Simulation summary

zinc-blende GaAs, vanadium at the gallium position, charge -1, spin 3/2, about C3v symmetry, nucleus: As with 4 Ga at 2.44 to 2.45 Å, 6.08 Å from the atom with the most spin, mean of 3 alike | PBEsol on HSE06 geometries | arsenic-75 quadrupolar coupling constant CQ -6.49 MHz | integrated spin magnetization in the atom's Voronoi volume 0.002 electrons